First-principles data

Our DFT code (r2SCAN) predicts that C-doped Si(001) with +2% applied strain in Bi ambient (Δμ_Bi = −0.48 eV) has an excess surface free energy per unit area of 0.936 J/m², a chemical potential Δμ at clearing of -1.05 eV, an average surface stress τ_avg of -0.623 N/m, a distance to the nearest phase transition of 0.38 eV and a segregation energy E_seg of -0.00572 eV.
VASP (PBE) predicts that Si in Ge(001) at −1.5% strain under Sb at Δμ = −0.03 eV has an excess surface free energy per unit area of 0.236 J/m², a chemical potential Δμ at clearing of -0.622 eV, an average surface stress τ_avg of 0.161 N/m, a distance to the nearest phase transition of 0.59 eV and a segregation energy E_seg of 0.0484 eV.